Computed values

[r²SCAN] NaPbIrH6 [F-43m], (110) surface, 5.2 Å film: valence band maximum below the vacuum level = 5.02 eV
[HISS+SOC] BaTiO3 (BTO) [C2/c], (001) slab, 11.9 Å thick: E_vac − E_CBM = 1.07 eV; vs experiment: BaTiO3 (P4mm): electron affinity = 3.82 eV
[HSE] Ag2AlGaSTe3 [P1]: Debye temperature ΘD from the average sound velocity = 204.4 K
[r²SCAN] Ba-Ni-Cu compound BaNiCu2 [R-3m], (11-20) slab, 6.2 Å thick: electronic DOS in a window of about ±0.2 eV centered on the Fermi energy = 0.677 states/eV per atom